Calculated properties

With hybrid DFT (HSE06), we obtain for CaAl2GaSi [I4mm] a formation energy of -0.28 eV per atom.